{"formula": "trigonal Ta5C3Sb", "sg": "P-3m1, no. 164", "case": "ISPIN = 1", "xc": "r2SCAN+rVV10", "E_form [eV/atom]": -0.60}
{"formula": "rhombohedral Ti2ZnMgO6", "sg": "R-3, no. 148", "xc": "r2SCAN meta-GGA", "E_form [eV/atom]": -2.95}
{"formula": "tetragonal TiZnCu2S4", "sg": "I-4, no. 82", "xc": "HSE06 hybrid DFT", "E_form [eV/atom]": -0.89}
{"formula": "triclinic RhGe3BAs4", "sg": "P1, no. 1", "xc": "r2SCAN meta-GGA", "E_form [eV/atom]": -0.21}
{"formula": "rhombohedral CrMnLiF6", "sg": "R3, no. 146", "xc": "r2SCAN meta-GGA", "E_form [eV/atom]": -3.01}
{"formula": "Be4In3Al5S16", "sg": "R-3m", "xc": "r2SCAN meta-GGA", "E_form [eV/atom]": -1.04}
{"formula": "NaGaO2", "sg": "Fd-3m", "xc": "r2SCAN meta-GGA", "E_form [eV/atom]": -2.00}
{"formula": "calcite-type MnCO3", "xc": "DFT (PBE)", "E_form [eV/atom]": -1.41, "measured": "formation enthalpy -212 kcal/mol (298 K, precipitated)"}
{"formula": "triclinic Mo2CuCl7", "sg": "P-1, no. 2", "xc": "r2SCAN+rVV10", "E_form [eV/atom]": -1.12}
{"formula": "trigonal PtMg2Br2", "sg": "P-3m1, no. 164", "xc": "r2SCAN+rVV10", "E_form [eV/atom]": -1.03}
{"formula": "K2Mo4O13", "sg": "P-1", "xc": "r2SCAN+rVV10", "E_form [eV/atom]": -2.20}
{"formula": "orthorhombic Au3Dy2Si3", "sg": "Amm2, no. 38", "xc": "r2SCAN meta-GGA", "E_form [eV/atom]": -0.73}
{"formula": "tetragonal TlGd2CaN", "sg": "P4/mmm, no. 123", "xc": "r2SCAN meta-GGA", "E_form [eV/atom]": -0.99}
{"formula": "tetragonal PtPd2F6", "sg": "P42/mnm, no. 136", "xc": "r2SCAN meta-GGA", "E_form [eV/atom]": -1.23}
{"formula": "hexagonal Ga4V2Sc3", "sg": "P63/mcm, no. 193", "xc": "DFT (PBE)", "E_form [eV/atom]": -0.39}
{"formula": "tetragonal NbThAsH", "sg": "P4/nmm, no. 129", "xc": "DFT (PBEsol)", "E_form [eV/atom]": -0.75}
{"formula": "hexagonal Fe2As", "sg": "P-62m, no. 189", "xc": "DFT (PBE)", "E_form [eV/atom]": -0.06}
{"formula": "tetragonal Be2Co4TiSi", "sg": "I4/mmm, no. 139", "xc": "r2SCAN meta-GGA", "E_form [eV/atom]": -0.35}
{"formula": "half-Heusler SnPtHf", "xc": "r2SCAN meta-GGA", "E_form [eV/atom]": -1.08}
{"formula": "CrB2", "sg": "P63/mmc", "xc": "DFT (PBE)", "E_form [eV/atom]": -0.28, "measured": "CrB2 (P6/mmm): formation enthalpy -125.4 kJ/mol (298 K)"}
{"formula": "Mn5(AsF6)2F18", "sg": "P-1", "xc": "r2SCAN+U", "E_form [eV/atom]": -2.35}
{"formula": "TlVCl3", "sg": "P63/mmc", "xc": "r2SCAN+U+rVV10", "E_form [eV/atom]": -1.46}
{"formula": "rhombohedral SnKP", "sg": "R3m, no. 160", "xc": "r2SCAN+rVV10", "E_form [eV/atom]": -0.46}
{"formula": "tetragonal NiW2B2", "sg": "P4/mbm, no. 127", "xc": "r2SCAN meta-GGA", "E_form [eV/atom]": -0.36}